Simulation summary

Rh$_{2}$Ni$_{2}$Cu$_{3}$ (C2/m, #12); DFT (r2SCAN); average volume per atom 12.1 Å³/atom